First-principles data

chalcopyrite InLiSe2 in I-42d by r²SCAN => net magnetic moment 0.00 μB per atom